Simulation summary

Formula	Symmetry	Functional	Mean atomic volume [Å^3/atom]
Cs₂AgBi	Cmcm	PBE+D3(BJ)	41.5
VMn₃O₈	R3̄m	PBE+D3(BJ)	10.9